Simulation summary

- MgTiAu4(110) surface [P4/mmm], film thickness 9.6 Å: HSE12 (remark: doubtful) E_vac − EF 4.45 eV
- BaLaCuS2Se [Cmcm], neutral barium vacancy defect, periodic cell with 36 atoms: GGA-PBEsol (remark: doubtful) net spin magnetization integrated over the cell 0.199 μB, maximum atom-resolved spin moment 0.027 μB
- InGa3P2Sb2 [P-4m2], boron incorporated on the gallium sublattice (next to 4 Sb), 1 of 12 replaced: LDA (remark: doubtful: it includes the strain energy of another functional's geometry) ΔE_sub 1.40 eV
- NbS2 [R3m]: vdW-DF2 near-Fermi-level density of states (DOS, window half-width ≈ 0.2 eV) 0.843 states/eV per atom
- MgHfAs2(11-20) surface [R3m], film thickness 5.7 Å: optB88-vdW near-Fermi-level density of states (DOS, window half-width ≈ 0.2 eV) 0.291 states/eV per atom
- Cd2SSe(100) surface [Pmmn], film thickness 5.8 Å: HSE theoretical electronic band gap 0.00 eV
- NiAs-type BaO [P63/mmc]: SevenNet-0+D3(BJ) (machine-learned potential) formation energy from the elements -2.63 eV/atom [experiment: BaO (NaCl type, Fm-3m): formation enthalpy -553.5 kJ/mol (298 K)]
- ScFe3 [R-3m], Al substituting for Fe (site 2 of 3), 2.78% Al: r²SCAN+rVV10 near-Fermi-level density of states (DOS, window half-width ≈ 0.4 eV) 0.712 states/eV per atom, spin polarization P close to the Fermi level -46.03 %, net spin magnetization integrated over the cell 71 μB, maximum atom-resolved spin moment 2.639 μB
- IrNi3Si4 [R3], neutral nickel vacancy defect, relative to the pure elements, supercell of 32 atoms: MACE-MPA-0 (machine-learned potential) formation enthalpy 1.12 eV
- GeS2 [I-42d], titanium incorporated on the germanium sublattice, 1 of 10 replaced: HSE theoretical maximum bandgap in the neighbourhood of the Fermi energy 2.778 eV, theoretical HOMO-LUMO gap 2.778 eV [experiment: undoped GeS2 (phase not stated): band gap 3.4 eV]
- Ag2ZnAsSe3S [P1]: BEEF-vdW theoretical electronic band gap 0.00 eV
- Sr3Al2As4 [C2/c], Ni substituting for Al, 1 in 8: r²SCAN theoretical maximum bandgap in the neighbourhood of the Fermi energy 0.871 eV, theoretical HOMO-LUMO gap 0.076 eV
- FeCoAl [P3m1], neutral aluminum antisite on the cobalt site (14-fold site), relative to the pure elements, supercell of 36 atoms: r²SCAN formation enthalpy 0.30 eV
- Mg2Cd3S5(100) surface [I-4m2], film thickness 8.2 Å: HSE12s theoretical electronic band gap 3.22 eV
- SnGeSi2O8 [P2], neutral oxygen vacancy defect (site 1 of 4), relative to the pure elements, supercell of 24 atoms: PBEsol+D3 (remark: doubtful: it includes the strain energy of another functional's geometry) formation enthalpy 4.60 eV
- SnWO5 [C2], Bi substituting for Sn, 1 in 4: WC (remark: doubtful) net spin magnetization integrated over the cell 0.256 μB, maximum atom-resolved spin moment 0.065 μB